Crystal & Case & Method & Remark & +1/0 transition energy with respect to the valence-band top of monoclinic HfO$_{2}$ [eV] & 0/-1 transition energy with respect to the valence-band top of monoclinic HfO$_{2}$ [eV] \\
\hline
oxygen-vacancy–fluorine complex near the interface of m-HfO$_{2}$(001) grown on a-SiO$_{2}$ & z = 0.7 Å into m-HfO$_{2}$, with z = 0 at interface 1 & r2SCAN & one site in one model; a metastable level in HSE06; its rebonding leaves an atom further out short of a bond; the same calculation in HSE06 missed its lab check & 4.13 & 3.85 \\